1. wurtzite InAs (P63mc): DFT (PBE) (remark: doubtful: it includes the strain energy of another functional's geometry) energy of formation -0.21 eV/atom; vs measured: InAs (F-43m): formation enthalpy = -57.8 kJ/mol
2. W4Ge3Si5 (Cm), Mo incorporated on the W sublattice (site 2 of 4), substitution level 1/12: optB88-vdW (remark: doubtful: it includes the strain energy of another functional's geometry) substitution energy -0.61 eV
3. Ag2Cd (Immm), (001) surface, 9.0 Å film: DFT (PBE) mean distance to the nearest neighbour 2.888 Å, distance between the film's outermost nuclei 7.267 Å, shortest distance between two atoms 2.882 Å
4. GeSi3C3Sn (P3m1): PET-OMAD-S (machine-learned potential) volume 13.9 Å³/atom
5. KSbSe2 (P2/c), (001)-oriented surface, film thickness 18.8 Å: DFT (PBE) electron affinity 3.62 eV
6. Cd2STe (P3m1), (11-20)-oriented surface, film thickness 6.5 Å: DFT (PBEsol) mean distance to the nearest neighbour 2.545 Å, distance between the film's outermost nuclei 5.011 Å, shortest distance between two atoms 2.445 Å
7. B2O3 (boron trioxide) (R-3c), 2D slab, 2L: SCAN electron affinity 1.82 eV
8. SiGe3 (P-4m2), As incorporated on the Si sublattice, substitution level 1/8: r2SCAN+rVV10 (remark: doubtful: it includes the strain energy of another functional's geometry) substitution energy 0.71 eV